DFT results

| Compound | Space group | Case | Functional | Remark | Log10 of the solubility in O atoms per host atom (100 °C) | Log10 of the solubility in O atoms per host atom (400 °C) | Log10 of the solubility in O atoms per host atom (800 °C) |
|---|---|---|---|---|---|---|---|
| titanium | P63/mmc | O–vacancy complex, vacancies in thermal equilibrium, H2O and H2 partial pressures of 1 bar each, neglecting compound formation | r2SCAN meta-GGA | not checked against measurements; a site further from the vacancy may bind it more; beyond the dilute limit, so only a formal value | 17.5 | 9.1 | 5.4 |